Q: What does r²SCAN+rVV10 give for the (101)-oriented surface of P21/c monoclinic HfO$_{2}$ (with water at a chemical potential of -1.0 eV from a free molecule's energy at 0 K, lowest termination found) (remark: this method missed its lab check)?
A: The surface energy is 1.26 J/m².